Simulation summary

Q: What does DFT-PBEsol give for orthorhombic SnGeSi2O8 [Imm2] (-1% isotropic strain within the (010) plane)?
A: The V/N is 9.2 Å³/atom.

Task: estimate the DFT-PBEsol result for monoclinic ZnTiO3 [C2/m].
Answer: lowest ω_opt(Γ) (< 0 if imaginary) 95.39 1/cm

Q: What does DFT (LDA) give for tetragonal GaGeSbTe4 [I-4m2]?
A: The electronic DOS in a window of about ±0.2 eV centered on the Fermi energy is 0.486 states/eV per atom.

Task: estimate the LAK result for rhombohedral Ru6GeAs [R-3m] (remark: doubtful: it includes the strain energy of another functional's geometry).
Answer: ΔE_f 0.17 eV/atom